DFT results

compound	space group	case	functional	result
Ta2W3C5	Amm2	-	PBEsol	softest optical mode frequency at q = 0 (negative if unstable) 128.9 cm^-1; electron-phonon coupling constant λ 0.529; 300 K electron mean free path 4.511 nm
InGaPSb	Pmm2	-	HSE06	softest optical mode frequency at q = 0 (negative if unstable) 36.08 cm^-1
ordered Sn0.25Si0.75	P-3m1	-	PBEsol	softest optical mode frequency at q = 0 (negative if unstable) 45.17 cm^-1; directionally averaged lattice thermal conductivity κ_L at room temperature 39.28 W/m-K; lattice thermal conductivity perpendicular to the c axis at room temperature 45.40 W/m-K; lattice thermal conductivity in the c direction at room temperature 27.04 W/m-K; average lattice thermal conductivity of the isotopically pure crystal at room temperature 43.24 W/m-K
Mg2PN3	Cmc2_1	-0.5% axial strain in the [001] direction	r²SCAN+D3(BJ)	softest optical mode frequency at q = 0 (negative if unstable) 245.2 cm^-1; ε_∞ (isotropic average) 3.956; orientationally averaged refractive index in the long-wavelength limit 1.989